Simulation summary

r2SCAN ΔSCF gives an O atom (neighbours Ga at 1.87 Å (which has 5 O), Zn at 2.05 Å (4 O), In at 2.14 Å (6 O), Zn at 2.17 Å (5 O); 3.65 Å from the defect) at interstitial H (charge -1; as H on metal; nearest metals In at 1.9 Å, Zn at 1.9 Å, Zn at 2.5 Å, In at 3.2 Å and In at 3.3 Å) in amorphous InGaZnO4 quenched at 3 K/ps (remark: not checked against measurements; a learned potential made the glass; usually not the lowest form at this charge; includes a lasting rearrangement of the glass; without the cell's charged background, about 0.2 eV higher per unit of positive charge) an O 1s chemical shift in binding energy, referenced to the average of all O sites in the defect-free film of -0.82 eV.